Computed values

adsorbate-free Al(111) surface, ordered monolayer of the amine C10H6F17N (R-NH2 → RNH2*, R = 1H,1H,2H,2H-perfluorodecyl), molecules packed at 3.63 per nm², 1 to a cell by rev-vdW-DF2 (remark: not checked against measurements) => substrate work function before coating 4.27 eV
clean NiAl(110) surface, ordered monolayer of the phosphonic acid C11H25O4P (R-PO(OH)2 → RPO3H* + ½ H2, R = 11-hydroxyundecyl), molecules packed at 3.46 per nm², 2 to a cell by optB88-vdW on rev-vdW-DF2 geometries (remark: not checked against measurements; noisy by about 0.05 eV) => substrate work function before coating 4.90 eV
adsorbate-free Ir(111) surface, ordered monolayer of the carboxylic acid C12H24O2 (R-COOH → RCOO* + ½ H2, R = undecyl), molecules packed at 4.49 per nm², 2 to a cell by rev-vdW-DF2 (remark: not checked against measurements) => substrate work function before coating 5.78 eV
clean RuAl(110) surface, ordered monolayer of the sulfonic acid C6H6O3S (R-SO3H → RSO3* + ½ H2, R = phenyl), molecules packed at 3.19 per nm², 2 to a cell by BEEF-vdW on rev-vdW-DF2 geometries (remark: not checked against measurements; r2SCAN+rVV10's magnetism here may be an artefact) => substrate work function before coating 4.91 eV